Simulation summary

1. Si(110), with one H on each top Si atom, then modified (added HF: 2.4 per nm²), recoil ejection of H from the surface, kick along the outward normal to the H atom, which has 1 H-Si bond to the surface and lies 0.70 Å below the highest atom, 1.25 nm² cell at 0 K, one trajectory after a recoil of 3.897 eV: r2SCAN molecular dynamics magnetic moment within the H's atomic spheres (at 2.07 fs) 0.00 μB, magnetic moment within the H's atomic spheres (at 4.71 fs) 0.00 μB, magnetic moment within the H's atomic spheres (at 8.57 fs) 0.31 μB, magnetic moment within the H's atomic spheres (at 13.94 fs) 0.35 μB